{"compound": "MnRh", "space_group": "Pm-3m", "system": "(110) surface, 4.2 Å film", "method": "DFT (LDA)", "surface formation energy [J m⁻²]": 2.4}
{"compound": "WIrO4", "space_group": "Cmmm", "system": "(010) surface, 6.6 Å film", "method": "DFT (LDA)", "work function Φ [eV]": 5.8}
{"compound": "greenockite (cadmium sulfide)", "system": "(101̄0)-oriented surface, film thickness 7.3 Å", "method": "DFT-PBE", "surface formation energy [J m⁻²]": 0.3}
{"compound": "MgHgSeTe", "space_group": "R3m, no. 160", "system": "substitutional thallium impurity at the mercury site (Tl_Hg), x_Tl = 25%", "method": "DFT-PBEsol", "unit-cell edge length a [angstrom]": 4.430, "c lattice constant [angstrom]": 21.91, "mean distance between the dopant and its 4 nearest neighbours [angstrom]": 2.908, "lattice volume change on a per-atom basis [%]": 2.083}